ordered Cd0.2Hg0.8Te (I-4m2) was studied in PBEsol, where its bulk modulus equals 42 GPa.
Within LAK, AlB3P2Sb2 (Cmm2) is found to have a volume of 17.5 Å³/atom.